First-principles data

At the LAK on r²SCAN geometries level, a Zn atom (bonded to 4 O; 3.17 Å from the defect) at interstitial H (charge -1; as a hydroxyl; nearest metals Zn at 2.5 Å, Zn at 2.6 Å, Zn at 2.7 Å, Zn at 2.7 Å and In at 2.9 Å) in amorphous In-Zn oxide (In:Zn = 1:3) (remark: such values missed their lab check; a learned potential made the glass; it may ionize in a larger cell; metals trap two of the electrons, and in HSE06 such forms are almost never as stable as charge +1; includes a lasting rearrangement of the glass) shows a nuclear quadrupole coupling constant C_Q of ⁶⁷Zn of 14.9 MHz.
At the DFT (r2SCAN) level, a Zn atom (bonded to 4 O; 2.91 Å from the defect) at interstitial H (charge -1; as a hydroxyl; nearest metals Zn at 2.6 Å, In at 2.8 Å, Ga at 2.8 Å, In at 2.8 Å and Zn at 2.9 Å) in a-InGaZnO (In:Ga:Zn = 3:1:2) (remark: such values missed their lab check; a learned potential made the glass; it may ionize in a larger cell; metals trap two of the electrons, and in HSE06 such forms are almost never as stable as charge +1) shows a nuclear quadrupole coupling constant C_Q of ⁶⁷Zn of -15.0 MHz and a quadrupolar asymmetry of 0.56.
At the LAK on r²SCAN geometries level, a Zn atom (bonded to 4 O; 2.28 Å from the defect) at interstitial H (charge -1; as a hydroxyl; nearest metals Zn at 2.3 Å, Zn at 2.3 Å, Zn at 2.6 Å, Zn at 2.7 Å and In at 2.8 Å) in a-InGaZnO (In:Ga:Zn = 1:3:6) (remark: such values missed their lab check; a learned potential made the glass; metals trap two of the electrons, and in HSE06 such forms are almost never as stable as charge +1) shows a nuclear quadrupole coupling constant C_Q of ⁶⁷Zn of 24.2 MHz.
According to DFT (r2SCAN), a Zn atom (with a share of the trapped electrons; neighbours O at 1.98, 2.04 and 2.13 Å; nearest metal Ga at 2.56 Å; 1.64 Å from the defect) at an O vacancy with one H 2.1 Å away (charge -1; as H on metal; the missing O was bonded to 1 Ga and 2 Zn; the metals nearest to the vacant site are Ga at 1.5 Å, Zn at 1.6 Å, Zn at 1.9 Å, Ga at 3.3 Å and Zn at 3.4 Å) in a-InGaZnO (In:Ga:Zn = 1:1:4) (remark: such values missed their lab check; a learned potential made the glass; it may ionize in a larger cell; metals trap two of the electrons, and in HSE06 such forms are almost never as stable as charge +1) has a nuclear quadrupole coupling constant C_Q of ⁶⁷Zn of -18.3 MHz and a quadrupolar asymmetry of 0.82.
At the DFT (r2SCAN) level, a Zn atom (bonded to 4 O; 2.94 Å from the defect) at an O vacancy holding two H (charge 0; as two H on metals; the missing O was bonded to 1 In and 2 Zn; nearest metals Zn at 2.0 Å, In at 2.1 Å, Zn at 2.3 Å, In at 3.4 Å and In at 3.4 Å) in amorphous In-Zn oxide (In:Zn = 2:1) (remark: such values missed their lab check; a learned potential made the glass) shows a nuclear quadrupole coupling constant C_Q of ⁶⁷Zn of 16.2 MHz and a quadrupolar asymmetry of 0.35.
At the DFT (r2SCAN) level, a Zn atom (bonded to 4 O at 1.92 to 2.10 Å) in amorphous oxide of In and Zn in the atomic ratio 1:5 (non-defective cell, melt-quench realization 4) (remark: such values missed their lab check; a learned potential made the glass; the sign means little, as η is near 1) shows a nuclear quadrupole coupling constant C_Q of ⁶⁷Zn of 20.7 MHz and a quadrupolar asymmetry of 0.90.
At the HSE06 on r²SCAN geometries level, a Zn atom (bonded to 4 O; 3.18 Å from the defect) at interstitial H (charge -1; as a hydroxyl; nearest metals Zn at 2.5 Å, Zn at 2.6 Å, Zn at 2.7 Å, In at 2.9 Å and Zn at 3.2 Å) in amorphous oxide of In and Zn in the atomic ratio 1:1 (remark: such values missed their lab check; a learned potential made the glass; it may ionize in a larger cell; metals trap two of the electrons, and in HSE06 such forms are almost never as stable as charge +1) shows a nuclear quadrupole coupling constant C_Q of ⁶⁷Zn of 20.1 MHz.
At the HSE06 on r²SCAN geometries level, a Zn atom (bonded to 4 O and 1 H; to 5 O without the defect; 1.78 Å from the defect) at an O vacancy holding two H (charge +2; as one H on metal and a hydroxyl; the missing O was bonded to 2 Ga and 2 Zn; nearest metals Ga at 1.7 Å, Ga at 2.3 Å, Zn at 2.4 Å, Zn at 2.5 Å and Ga at 3.5 Å) in amorphous oxide of Ga and Zn in the atomic ratio 2:1 (remark: such values missed their lab check; a learned potential made the glass) shows a nuclear quadrupole coupling constant C_Q of ⁶⁷Zn of 12.0 MHz.
According to HSE06 on r²SCAN geometries, a Zn atom (bonded to 4 O; 3.64 Å from the defect) at an O vacancy holding one H (charge +1; as H on metal; the missing O was bonded to 1 Ga and 3 Zn; nearest metals Zn at 1.7 Å, Zn at 2.0 Å, Ga at 2.1 Å, Zn at 2.9 Å and Ga at 3.4 Å) in amorphous oxide of Ga and Zn in the atomic ratio 1:1 (remark: such values missed their lab check; a learned potential made the glass; the sign means little, as η is near 1) has a nuclear quadrupole coupling constant C_Q of ⁶⁷Zn of -29.6 MHz.
At the HSE06 on r²SCAN geometries level, a Zn atom (bonded to 4 O; 2.52 Å from the defect) at an O vacancy with one H 2.9 Å away (charge -1; as H on metal; the missing O was bonded to 2 In, 1 Ga and 1 Zn; the metals nearest to the vacant site are Ga at 1.6 Å, In at 1.9 Å, Zn at 2.3 Å, In at 2.3 Å and Zn at 3.0 Å) in a-InGaZnO (In:Ga:Zn = 2:1:1) (remark: such values missed their lab check; a learned potential made the glass; it may ionize in a larger cell; metals trap two of the electrons, and in HSE06 such forms are almost never as stable as charge +1) shows a nuclear quadrupole coupling constant C_Q of ⁶⁷Zn of 23.1 MHz.
According to HSE06 on r²SCAN geometries, a Zn atom (bonded to 5 O; 2.74 Å from the defect) at interstitial H (charge -1; as a hydroxyl; nearest metals Ga at 2.1 Å, Ga at 2.3 Å, In at 2.4 Å, Zn at 2.7 Å and Zn at 3.2 Å) in a-InGaZnO (In:Ga:Zn = 2:3:1) (remark: such values missed their lab check; a learned potential made the glass; the structure isn't a minimum in HSE06; metals trap two of the electrons, and in HSE06 such forms are almost never as stable as charge +1) has a nuclear quadrupole coupling constant C_Q of ⁶⁷Zn of -27.3 MHz.
At the HSE06 on r²SCAN geometries level, a Zn atom (bonded to 4 O at 1.97 to 2.00 Å) in amorphous oxide of In and Zn in the atomic ratio 1:2 (non-defective cell, melt-quench realization 3) (remark: such values missed their lab check; a learned potential made the glass) shows a nuclear quadrupole coupling constant C_Q of ⁶⁷Zn of -16.3 MHz.
At the LAK on r²SCAN geometries level, a Zn atom (bonded to 4 O; 2.90 Å from the defect) at interstitial H (charge +1; as a hydroxyl; nearest metals Zn at 2.4 Å, In at 2.7 Å, In at 2.7 Å, Zn at 2.9 Å and Zn at 3.0 Å) in a-InGaZnO (In:Ga:Zn = 2:1:3) (remark: such values missed their lab check; a learned potential made the glass; the sign means little, as η is near 1) shows a nuclear quadrupole coupling constant C_Q of ⁶⁷Zn of 32.8 MHz.
According to HSE06 on r²SCAN geometries, a Zn atom (bonded to 4 O; 3.81 Å from the defect) at an O vacancy holding one H (charge +1; as H on metal; the missing O was bonded to 4 Zn; nearest metals Zn at 1.7 Å, Zn at 2.0 Å, Zn at 2.2 Å, Zn at 2.7 Å and Zn at 3.2 Å) in amorphous oxide of Ga and Zn in the atomic ratio 1:2 (remark: such values missed their lab check; a learned potential made the glass) has a nuclear quadrupole coupling constant C_Q of ⁶⁷Zn of 29.6 MHz.
At the DFT (r2SCAN) level, a Zn atom (bonded to 4 O; 3.88 Å from the defect) at an O vacancy holding one H (charge +1; as H on metal; the missing O was bonded to 3 Ga; nearest metals Ga at 1.6 Å, Ga at 1.9 Å, Ga at 2.3 Å, Ga at 3.2 Å and Ga at 3.6 Å) in amorphous oxide of Ga and Zn in the atomic ratio 5:1 (remark: such values missed their lab check; a learned potential made the glass; includes a lasting rearrangement of the glass) shows a nuclear quadrupole coupling constant C_Q of ⁶⁷Zn of -23.3 MHz and a quadrupolar asymmetry of 0.82.
At the HSE06 on r²SCAN geometries level, a Zn atom (bonded to 4 O at 1.94 to 2.08 Å) in a-InGaZnO (In:Ga:Zn = 1:1:2) (non-defective cell, melt-quench realization 7) (remark: such values missed their lab check; a learned potential made the glass) shows a nuclear quadrupole coupling constant C_Q of ⁶⁷Zn of 34.4 MHz.